hexagonal Ir2 Ni1 Sc3 Sn3 [P6̄2m] | HISS (remark: doubtful) | N(E) within ~0.4 eV of E_F: 0.150 states/eV per atom
monoclinic Cd5 Mg1 S2 Te4 [Cm], neutral tellurium-site vacancy (V_Te) (site 3 of 4), supercell size: 24 atoms, reference: pure elements | rev-vdW-DF2 (remark: doubtful: it includes the strain energy of another functional's geometry) | defect formation enthalpy ΔH_f: 2.1 eV
cubic Li3 Tl1 [Fm3̄m], germanium atom occupying a thallium lattice site (Ge_Tl), 1-in-8 replacement | r2SCAN meta-GGA | N(E) within ~0.4 eV of E_F: 0.356 states/eV per atom
orthorhombic Ni2 Sc2 Si1 [Immm], (100)-oriented surface, 7.8-Å-thick slab | DFT (PBEsol) | theoretical band gap: 0.0 eV
monoclinic S4 Se2 Ti1 Zr2 [Cm], two-dimensional structure, 1-layer slab | rVV10 | theoretical band gap: 0.5 eV
MgTa3Fe8 [P3m1] | r2SCAN meta-GGA | N(E) within ~0.4 eV of E_F: 0.702 states/eV per atom | DOS spin polarization near E_F: 12.23 % | max. atomic spin moment m_s: 2.498 μ_B
orthorhombic Ga3 Sc4 Si1 [Pmm2], neutral silicon-site vacancy (V_Si), supercell size: 32 atoms, reference: pure elements | r2SCAN+SOC | defect formation enthalpy ΔH_f: 2.8 eV
monoclinic Fe8 Ga3 Ni1 [C2], far configuration | optB88-vdW (remark: doubtful: it includes the strain energy of another functional's geometry) | energy of the pair relative to the two isolated defects: -0.050 eV